Simulation summary

According to r2SCAN meta-GGA, CeCoSi2 [Cmcm] has a maximum local spin magnetic moment μ$_{spin}$ within a sphere of 0.35 μB.
At the r2SCAN meta-GGA level, TiCoCu [Cmcm] shows a maximum local spin magnetic moment μ$_{spin}$ within a sphere of 1.02 μB.
According to r2SCAN meta-GGA, GaCo$_{2}$Ge$_{2}$ [C2/c] has a maximum local spin magnetic moment μ$_{spin}$ within a sphere of 0.93 μB.
In the lab, VPt3 (phase not stated) shows an ordered moment of 1 μB (for V, 1.7 K, atomically ordered). According to r2SCAN meta-GGA, VPt3 [Pmmn] has a maximum local spin magnetic moment μ$_{spin}$ within a sphere of 0.96 μB.
At the r²SCAN+rVV10 level, NpH$_{2}$Br [R$\bar{3}$m] shows a maximum local spin magnetic moment μ$_{spin}$ within a sphere of 3.22 μB.
According to r2SCAN meta-GGA, RhVGe [Pnma] has a maximum local spin magnetic moment μ$_{spin}$ within a sphere of 1.93 μB and a min E(other magnetic orders) − min E(altermagnetic orders) of -39 meV per magnetic atom.
According to r2SCAN meta-GGA, Rh$_{2}$MnSr$_{2}$ [Immm] has a maximum local spin magnetic moment μ$_{spin}$ within a sphere of 3.95 μB.
According to r²SCAN+U, FeIn2AlO6 [R3] has a maximum local spin magnetic moment μ$_{spin}$ within a sphere of 3.98 μB.
According to r2SCAN meta-GGA, SrMnOS [Cmc21] has a maximum local spin magnetic moment μ$_{spin}$ within a sphere of 3.73 μB and a min E(other magnetic orders) − min E(altermagnetic orders) of -47 meV per magnetic atom.
According to r²SCAN+rVV10, MoK$_{2}$CsS$_{4}$ [Fmm2] has a maximum local spin magnetic moment μ$_{spin}$ within a sphere of 0.54 μB.
According to r²SCAN+rVV10, Ta$_{2}$TiTe$_{4}$Se$_{2}$ [P3m1] has a maximum local spin magnetic moment μ$_{spin}$ within a sphere of 0.44 μB.
At the r2SCAN meta-GGA level, InAuGd [P$\bar{6}$2m] shows a maximum local spin magnetic moment μ$_{spin}$ within a sphere of 7.13 μB.